First-principles data

We ran r2SCAN on r2SCAN+rVV10 geometries on a free-standing Hf0.5Zr0.5O2 slab (parent phase: polar orthorhombic Pca21, orientation: (100), cation layers: 6) (1 HF adsorbed for every 26 Å² of each face, alternately stacked Hf and Zr planes, polar direction parallel to c) (remark: not checked against measurements; the bare film is only metastable) and found that its energy of adsorption on the initially bare film, per HF (negative when energetically favoured) is -2.410 eV.
We ran r2SCAN on HSE06 geometries on Os at the Zr position (Os_Zr) in monoclinic zirconia (charge 0, spin 1, about C1 symmetry, nucleus: Zr with 7 O at 2.04 to 2.31 Å, 3.41 Å from the atom with the most spin) (remark: hardly checked against measurements for such a metal; the isotropic part is numerically unsure by about 3 MHz; the isotropic part lacks core polarization; in a test radical the isotropic part was over 25% off the all-electron value) and found that its isotropic ⁹¹Zr HFCC is -6.00 MHz.
When an O atom (in MoO2; bonded to Mo, and to Ge of the surface) of the adsorbed product of the step MoO2Cl* → MoO2* + Cl* (earlier: MoO2Cl2 dissociates at its bond to Cl) on clean (100) surface of germanium with p(2×2) ordering of buckled dimers (adsorption density 0.78 nm⁻²) is calculated with r2SCAN ΔSCF on r2SCAN+rVV10 geometries (remark: not checked against measurements; the product may have lower forms), the ΔBE(O 1s) vs. O bonded to Mo in MoO2Cl2(g) is -3.62 eV, the initial-state term of ΔE_B(O 1s) relative to O attached to Mo in MoO2Cl2 gas is -1.31 eV and the core-hole screening part of the O 1s CLS relative to O bonded to Mo in an isolated MoO2Cl2 molecule is -2.31 eV.
When the band of the twist of CH2 bonded to C and O (mixed with the rock of CH3 bonded to C; 3 modes per cell) at the reacting site after the step O-H* + Hf(OEt)4 → O-Hf(OEt)3* + EtOH on α-cristobalite SiO2(101) slab bearing 4.9 single silanols (≡Si-OH) per square nanometer of surface (1.6 nm² surface cell) is calculated with DFT (PBEsol) (remark: such values missed their lab check in r2SCAN+rVV10; the product may have lower forms), the intensity-weighted band centre (harmonic) is 1250 cm⁻¹.
We ran DLPNO-CCSD(T)/CBS//B3LYP-D4 plus ωB97M-V/SMD solvation on the reaction SiH2(SiH3)-SiH3 + H2O (Si-Si cleavage, aqueous, Si cluster model) (1 M etchant, no further explicit water, direct path not via an adduct) (remark: this method missed its lab check; the change with temperature is unreliable) and found that its common logarithm of the transition-state theory (TST) rate per bond per second in pure water at 80 °C is -15.9 and its common logarithm of the transition-state theory (TST) rate per bond per second in pure water at 160 °C is -11.3.
When AlH3(N(CH3)3) adsorbate on the Al-terminated (10-11) surface of Ni2Al3 is calculated with r2SCAN+rVV10//rev-vdW-DF2 (remark: the same calculation in rev-vdW-DF2 missed its lab check on binding energies), the harmonic Gibbs free energy of adsorption at 10 Pa and 200 °C is -1.00 eV, the harmonic Gibbs free energy of adsorption at 10 Pa and 300 °C is -0.72 eV and the harmonic Gibbs free energy of adsorption at 10 Pa and 400 °C is -0.45 eV.
When an individual Bi atom on an uncovered RuAl(110) substrate is calculated with transition-state theory on RPBE with rev-vdW-DF2's prefactor (remark: the same calculation in r2SCAN+rVV10 missed its lab check on barriers), the rate constant k_hop(25 °C) per path, easiest direction is 5700 s⁻¹, the rate constant k_hop(100 °C) per path, easiest direction is 280000 s⁻¹, the rate constant k_hop(250 °C) per path, easiest direction is 2.4e+07 s⁻¹ and the rate constant k_hop(400 °C) per path, easiest direction is 2.8e+08 s⁻¹.
We ran HISS on a Mg–vacancy defect pair (Mg_Si–Va_Si) in 4H-silicon carbide (kk configuration on Si sites, total magnetic moment 0 μ_B for q = 0 and 1 μ_B for q = -1, metastable configuration for q = -1) (remark: the same atoms are lower as another defect; the spin is unsure; may be a broken-symmetry spin state) and found that its generalized coordinate change ΔQ, charge states 0/-1 is 0.91 amu^½ Å and its peak atomic displacement for the 0/-1 charge-state pair is 0.10 Å.
We ran r2SCAN-D4//ωB97X-D3(BJ) on the reactant complex (RC) of the protolysis RuOF4(g) + CH3OH(g) → RuO(CH3O)F3(g) + HF(g) (in the singlet electronic state) (remark: not checked against measurements) and found that its enthalpy relative to the separated reactants at 298 K is -64.6 kJ mol⁻¹.
When the aqueous cleavage of the Si-N bond of SiF3-NHSiH3 (a cluster model of silicon nitride) by HF2⁻ (6 further explicit waters, etchant at 1 mol/L, associative path) is calculated with ωB97M-V/C-PCM//B3LYP-D4 (remark: this method missed its lab check), the Gibbs energy of the Si–F bond-forming transition state TS4 referenced to infinitely separated reactants at 25 °C is 17.6 kJ mol⁻¹, the ΔG(INT4) vs. separated reactants (adduct, 25 °C) is -45.5 kJ mol⁻¹, the relative free energy of transition state 5 from the separated reactants, Si–N dissociation and H transfer, 25 °C is -19.2 kJ mol⁻¹ and the relative Gibbs energy of the post-reaction complex (25 °C, separated reactants as zero) is -48.5 kJ mol⁻¹.
When an O atom (bonded to 4 In at 2.10 to 2.25 Å) in amorphous In-Ga-O with In:Ga = 2:1 (pristine structure from quench run 6) is calculated with LAK on r2SCAN geometries (remark: such values missed their lab check; a learned potential made the glass), the C_Q (e²qQ/h) of ¹⁷O is 1.88 MHz.
When a Ga atom (bonded to 4 O; 3.78 Å from the defect) at an O vacancy with one H 3.1 Å away (charge -1; as H on metal; the missing O was bonded to 1 In, 2 Ga and 1 Zn; the metals nearest to the vacant site are Zn at 1.6 Å, In at 2.0 Å, Ga at 2.3 Å, In at 3.2 Å and Ga at 3.4 Å) in low-density amorphous InGaZnO4 (5.24 g/cm³) is calculated with DFT (r2SCAN) (remark: not checked against measurements; a learned potential made the glass; it may ionize in a larger cell; metals trap two of the electrons, and in HSE06 such forms are almost never as stable as charge +1; without the cell's charged background, about 0.2 eV higher per unit of positive charge; with the core hole its sign may differ), the Ga 1s BE shift (initial state only) vs. mean Ga BE of the defect-free film is -0.03 eV and the initial-state Ga 1s core-level binding energy shift relative to the same atom in the defect-free structure is -0.01 eV.